At the r²SCAN level, an O atom (bonded to 1 Ga and 2 Zn at 1.81 to 1.92 Å) in low-density amorphous InGaZnO<sub>4</sub> (4.75 g/cm³) (pristine structure from quench run 5) (remark: such values missed their lab check; a learned potential made the glass) shows a quadrupole coupling C_Q of ¹⁷O of 6.11 MHz and a field-gradient asymmetry η of 0.17. According to HSE06 on r²SCAN geometries, an O atom (bonded to 3 In; 1.68 Å from the defect) at an O vacancy holding two H (charge +2; as one H on metal and a hydroxyl; the missing O was bonded to 2 In, 1 Ga and 1 Zn; nearest metals In at 2.1 Å, Zn at 2.2 Å, In at 2.2 Å, Ga at 2.4 Å and Ga at 3.7 Å) in a-In–Ga–Zn–O with cation ratio In:Ga:Zn = 10:1:1 (remark: such values missed their lab check; a learned potential made the glass) has a quadrupole coupling C_Q of ¹⁷O of 5.38 MHz.